Calculated properties

scandium zirconium iron telluride (Sc3Zr3FeTe2) [#189]; r2SCAN; largest magnetic moment from the spin density integrated over an atomic sphere 1.99 μ_B
V-Ni-Ru compound V2Ni3Ru [#65]; r2SCAN; largest magnetic moment from the spin density integrated over an atomic sphere 0.46 μ_B
V-Fe-Pd compound VFe4Pd5 [#123]; r2SCAN; largest magnetic moment from the spin density integrated over an atomic sphere 3.26 μ_B
scandium titanium sulfide (ScTi2S4) [#12]; r2SCAN; largest magnetic moment from the spin density integrated over an atomic sphere 0.48 μ_B